Computed values

Q: What does DFT-r2SCAN give for an O vacancy (charge +2) in amorphous InGaZnO4 (cooled at 270 K/ps) (remark: not checked against measurements; a learned potential made the glass; with the core hole its sign may differ; some sites aren't minima in HSE06; some sites include a lasting rearrangement of the glass)?
A: The 1σ scatter of initial-state O 1s core-level binding-energy shifts over 34 sites, each averaged over the O within 4 Å of the defect, with respect to the same atoms in the defect-free structure is 0.15 eV.